Calculated properties

OH- and H-passivated Si(100)-2×1 with one of each per dimer, lined up on opposite sides of the dimer row, reaction O-H* + AlCl3 → O-AlCl2* + HCl (first ligand exchange), 1.18 nm² surface cell by HSE06-D3(BJ)//r2SCAN+rVV10 with a ωB97M-V cluster correction (remark: not checked against measurements) -> ΔE_ads of the pre-reaction complex (negative when bound) -2.08 eV, ΔE_rxn (separated reactants → separated products) -1.21 eV, reaction energy ΔE from non-interacting reactants to adsorbed products, desorption not included -1.66 eV, E_des of the gas-phase product 0.45 eV
geminal-silanol-terminated α-quartz SiO₂(0001) (9.7 OH nm⁻²), etch step (*O)Si(OH)3 + H3PO4(g) → *OH + Si(OH)3(OPO(OH)2)(g) (H3PO4 breaking the last Si-O back bond; once the site has reacted with 1 H2O), 1.44 nm² supercell by RPBE//r2SCAN+rVV10 (remark: not checked against measurements) -> ΔE_ads prior to reaction (< 0 when bound) -0.42 eV, ΔE (separated reactants → separated products) -0.23 eV, adsorbed product complex energy with respect to the isolated reactants 0.12 eV, desorption energy E_des of the volatile product -0.34 eV